Compound  Space group  Method  Refractive index in the long-wavelength limit  High-frequency relative permittivity  Refractive index at 589 nm  Δn(λ → ∞)  Δn at 589 nm  Optical absorption edge at 1 μm⁻¹ (direct transitions only) [eV]
CeCdAsN  P4/nmm  r2SCAN shifted to the HSE06 gap  4.14  17.1  4.63  0.037  0.934  0.88